[SOGGA] tetragonal ZrMnPt2 [P4/mmm, No. 123], neutral interstitial C atom (C_{i}), 32-atom cell, from the pure elements (remark: doubtful: it includes the strain energy of another functional's geometry): formation energy = 1.31 eV
[GGA-PBEsol] tetragonal Co2PtNi [I4/mmm, No. 139], neutral Pt vacancy defect (Vac_{Pt}), 36-atom cell, from the pure elements: formation energy = 2.53 eV